Q: What does rev-vdW-DF2//r²SCAN+rVV10 give for NH2 adsorbed on α-cristobalite SiO2(101) with 4.9 Si-CH3 per nm² (coverage 0.61 per nm², intact) (remark: not checked against measurements)?
A: The E_ads (negative for stable adsorption) is -0.23 eV.